Computed values

- ZrAuIn (F-43m), -1.5% biaxial strain in the (111) plane: DFT (LDA) calculated direct band gap 0.457 eV